Calculated properties

Mn2V3Te8 [C2/m] was studied in r2SCAN+rVV10, where its formation energy equals -0.5 eV per atom.

Within r2SCAN, Hf3Pt3Zn2 [P63/mcm] is found to have a formation energy of -0.9 eV per atom.

LaMg4Rh2 [P42/mnm] was studied in r2SCAN, where its formation energy equals -0.4 eV per atom.

Fe3NiSi [P213] was studied in r2SCAN, where its formation energy equals -0.3 eV per atom.

La2YbS4 [I-42d] was studied in r2SCAN, where its formation energy equals -2.5 eV per atom.

Ni2AuSn [Fm-3m] was studied in r2SCAN, where its formation energy equals -0.1 eV per atom.

Within r2SCAN+U, Tl2Fe2O7 [R-3m] is found to have a formation energy of -1.1 eV per atom.

HfTiRu2H6 [Amm2] was studied in r2SCAN, where its formation energy equals -0.4 eV per atom.

Within r2SCAN, HfTi5Al3 [P63/mcm] is found to have a formation energy of -0.3 eV per atom.

Li2BiMnS4 [P2/m] was studied in r2SCAN, where its formation energy equals -0.9 eV per atom.

Na3Mg2SbS6 [C2/m] was studied in r2SCAN, where its formation energy equals -1.2 eV per atom.

CaHf4Ir5 [P4/mmm] was studied in r2SCAN, where its formation energy equals -0.9 eV per atom.